First-principles data

cubic La3 Tl1 (Pm-3m), +1.5% (001) biaxial strain by LDA+SOC → density of states within about 0.2 eV of the Fermi level 1.367 states/eV per atom
Si5GeN8 (Pm) by PBEsol → shortest distance from Ge to its first shell of neighbours 1.800 Å, longest distance from Ge to its first shell of neighbours 1.834 Å
tetragonal Ba2 O6 Sn1 Ti1 (P4/mmm), +3% strain applied along the [100] axis by PBE → energy relative to the unstrained cell 7.305 meV/atom, uniaxial stress, positive in tension 5.569 GPa
monoclinic Al5 As6 In1 (Cm) by LDA → theoretical band gap 0.99 eV